At the HSE06 with spin-orbit coupling level, TlBiO2 (P2) shows a spin splitting at the valence edge in HSE06 of 18 meV and a valley splitting of the valence edge in HSE06 of 18 meV.